We ran PBEsol on SnAgCoMn [F-43m] (-0.8% uniaxial strain along [111]) and found that its DOS within ~0.2 eV of E<sub>F</sub> is 0.807 states/eV per atom, its avg. Fermi velocity v<sub>F</sub> is 3.666 10⁵ m/s, its spin polarization near E<sub>F</sub> is -37.86 % and its maximum site-projected spin moment is 3.436 μ_B.
We ran SCAN on Cd<sub>2</sub>Li<sub>2</sub>NAs [R3m] and found that its DOS within ~0.2 eV of E<sub>F</sub> is 0.082 states/eV per atom.